r2SCAN predicts that O vacancy with added H near the amorphous Al2O3/amorphous InGaZnO4 interface (z = 0.2 Å into amorphous InGaZnO4, with z = 0 at interface 1) (remark: one site in one model; a lower structure may be missing; the passivant doesn't stay bonded at the defect; its depth differs with its charge; includes a wider rearrangement of the stack; not checked against measurements) has an energy to release H to an interstitial site 4.7 Å into amorphous InGaZnO4, Fermi level at the VBM of amorphous InGaZnO4 of -0.40 eV, a binding energy of H relative to interstitial H at 4.7 Å into the amorphous InGaZnO4, positive for bound, EF at the a-InGaZnO4 midgap of -0.40 eV and a binding energy (positive if bound) relative to interstitial H 4.7 Å into the amorphous InGaZnO4, Fermi level at the CBM of amorphous InGaZnO4 of -0.40 eV.